DFT results

Within PBEsol, Ti at the Ir(111)/TiN(001) coincidence interface (one solute atom per 1.02 nm², matched at 16:11 surface cells, rotated by 4.3°, TiN strained by 3.6% and 0.3%) (remark: not checked against measurements; an idealized interface, with no sites tried inside the TiN) is found to have an impurity segregation energy from substitutional solution in bulk iridium, energetically most favourable site (negative if bound) of -0.25 eV.
Within r2SCAN, fcc Ir Σ9 (114)[1-10] symmetrical tilt grain boundary with Ti impurity (substituting for Ir 0.8 Å from the boundary plane, one solute atom per 1.25 nm²) (remark: this method missed its lab check) is found to have a solute segregation energy, referenced to a substitutional site in bulk Ir (negative values favour segregation) of -0.09 eV.
Mg at the Ir/TaN coincidence phase boundary, (111) plane of Ir against the Ta-terminated (0001) plane of WC-type TaN (one solute atom per 1.02 nm², matched at 16:13 surface cells, rotated by 13.9°, TaN strained by 2.7% and 2.7%) was studied in RPBE (remark: not checked against measurements; an idealized interface, with no sites tried inside the TaN), where its impurity segregation energy from substitutional solution in bulk iridium, energetically most favourable site (negative if bound) equals -0.20 eV.